First-principles data

1. KI2O5F (space group P2_1, No. 4): r²SCAN+rVV10 static dielectric constant κ 9.3
2. Al2TlNaTe4 (space group I422, No. 97): r²SCAN+rVV10 static dielectric constant κ 19.5
3. AgSr2LiSb2 (space group Pmmn, No. 59): r²SCAN static dielectric constant κ 20.5
4. AlScZnO4 (space group R3m, No. 160): r²SCAN static dielectric constant κ 12.6
5. layered perovskite TiLaLiO4: r²SCAN static dielectric constant κ 24.7
6. wurtzite InSb (space group P63mc): HSE06+D3 static dielectric constant κ 13.8 [measured: InSb (zincblende, F-43m): static permittivity = 17.7 (300 K)]
7. Ba(N3)Cl (space group P21/m): HSE static dielectric constant κ 8.4
8. double perovskite NbScBa2O6: r²SCAN static dielectric constant κ 47.8 [measured: NbScBa2O6 (phase not stated): static permittivity = 35.7 (ceramic, microwave)]